Calculated properties

* gaseous Rh(CH3C(O)O)F5: ωB97M-V//ωB97X-D3(BJ) (remark: the doublet is spin-contaminated, so the true gap may be twice this) energy of the doublet relative to the quartet 4.2 kJ mol⁻¹